Simulation summary

Compound  Space group  System  Theory  Remark  Result
an extra Ir atom in amorphous ZrSiO4  -  charge 0, mean over cells' lowest sites  r2SCAN meta-GGA  a learned potential made the glass  Bader charge of Ir 0.19 e; net spin moment 1 μB
bare Ir(111)  -  surface Ir atom (bonded to 9 Ir, and to N of the adsorbate; 0.1 Å above the adsorbate-free surface's top heavy atom; one of 3 alike) beside the adsorbed product of the step Ti(NMe2)3* → Ti(NMe2)2* + NMe2* (earlier: Ti(NMe2)4 dissociates at its bond to NMe2), coverage 0.98 per nm²  r²SCAN on r²SCAN+rVV10 geometries  the product may have lower forms  Bader charge of Ir (ground state) 0.12 e; Bader charge of Ir (with the core hole, counting its charge) -0.04 e; range of the initial-state Ir 4f7/2 shifts over the like atoms (highest less lowest) 0.40 eV
intermetallic RuTi  Pm-3m, No. 221  vacancy-mediated Ir diffusion, Ru-site substitutional–vacancy pair, vacancy also on the Ru site  r2SCAN meta-GGA  -  Bader charge of Ir (in the lowest state) -2.09 e; magnetic moment of Ir (in the lowest state) 0 μB; relaxation volume (in the lowest state) -2.9 Å³; shortest Ir-Ti distance (in the lowest state) 2.65 Å; shortest Ir-Ru distance (in the lowest state) 3.06 Å